First-principles data

In1 Ni5 P1 in P4/mmm, No. 123, Ag dopant on a Ni site (12-fold site), 1 in 20
functional: SOGGA
DOS within ~0.4 eV of EF: 0.407 states/eV per atom

Cu1 Pd3 Zn1 in Cmcm, No. 63, (110) surface, 7.9 Å film
functional: HSE12s
WF: 4.6 eV

Ca4 Mg1 Se5 in R-3m, No. 166, neutral missing Se atom (site 2 of 3), 40-atom cell, from the pure elements
functional: PBEsol
formation energy E_f: 4.5 eV

ordered Mg0.2Cd0.4Hg0.4Te in R3m, No. 160
functional: MS1
calculated band gap: 0.2 eV